Simulation summary

Within r²SCAN, caesium niobate (CsNbO3) in Amm2 (remark: doubtful: it includes the strain energy of another functional's geometry) is found to have a formation energy of -2.6 eV per atom.
Within GGA-PBEsol, ordered In0.5Ga0.25Al0.25Sb in Pm is found to have a volume of 32 Å³ per atom.